First-principles data

crystal & system & functional & remark & oxygen-17 quadrupolar coupling C_Q [MHz] \\
\hline
InGaZnO₄ with an amorphous structure & O atom (bonded to 2 Ga and 2 Zn; 3.98 Å from the defect) at interstitial H (charge -1; as a hydroxyl; nearest metals Zn at 2.1 Å, Ga at 2.4 Å, In at 2.5 Å, Zn at 2.6 Å and Zn at 2.7 Å) & LAK on r2SCAN geometries & such values missed their lab check; a learned potential made the glass; metals trap two of the electrons, and in HSE06 such forms are almost never as stable as charge +1; includes a lasting rearrangement of the glass & 2.28 \\